Calculated properties

[DFT-LDA] cubic Ti₄Ni₃PtGe₄ in P4̄3m: me* = 0.76 m0
[HSE] tetragonal Be₂Hg₂ZnS₅ in I4̄m2: calculated Eg = 2.1 eV